crystal, symmetry, system, method, remark, result
Fe4Co5Ni7, P2/m, -, r2SCAN meta-GGA, -, electronic density of states near the Fermi level (within about 0.4 eV) 0.644 states/eV per atom; spin polarization ratio near the Fermi energy -58.49 %; maximum spin magnetic moment on a single atom 3.077 μ_B
V4InC2Sb, P-6m2, "Ta substituting for V (site 2 of 2), 1 in 16", r2SCAN+SOC, -, electronic density of states near the Fermi level (within about 0.4 eV) 0.723 states/eV per atom
LuPd2Si, Pnma, "Bi substituting for Si, 1 in 8", HSE06 hybrid DFT, -, electronic density of states near the Fermi level (within about 0.4 eV) 0.284 states/eV per atom
CuGeSr, "P4/nmm, #129", -, r2SCAN+SOC, -, electronic density of states near the Fermi level (within about 0.4 eV) 0.486 states/eV per atom
CuZn₁₅, "P-6m2, #187", "zinc-site gallium (Ga_Zn) (site 1 of 5), 1 in 45", GGA-PBEsol, doubtful, electronic density of states near the Fermi level (within about 0.4 eV) 0.194 states/eV per atom
AuCa₂NPt, "P4/mmm, #123", -, GGA-PBEsol, -, electronic density of states near the Fermi level (within about 0.4 eV) 0.419 states/eV per atom
ordered Ta₀.₂Nb₀.₈C, "R-3m, #166", "neutral vacant carbon site (Va_C) (site 1 of 3), 40-atom cell", HSE06 hybrid DFT, -, electronic density of states near the Fermi level (within about 0.4 eV) 0.311 states/eV per atom
L12 Rh₃V, -, -, MS-PBEl, -, electronic density of states near the Fermi level (within about 0.4 eV) 0.618 states/eV per atom
Ir₂LaTa₂, "I4/mmm, #139", "neutral lanthanum on the tantalum site (La_Ta), 25-atom cell", HSE06 hybrid DFT, -, electronic density of states near the Fermi level (within about 0.4 eV) 0.482 states/eV per atom
Cu₂MgS₄Sb, "I-42m, #121", "copper-site lithium (Li_Cu), 1 in 8", r2SCAN meta-GGA, -, electronic density of states near the Fermi level (within about 0.4 eV) 0.308 states/eV per atom
BaLaPd2Sb2, P-3m1, -, MVS, doubtful, electronic density of states near the Fermi level (within about 0.4 eV) 0.326 states/eV per atom
LaRuFeSi2, I-4m2, -, HSE06 hybrid DFT, -, electronic density of states near the Fermi level (within about 0.4 eV) 0.364 states/eV per atom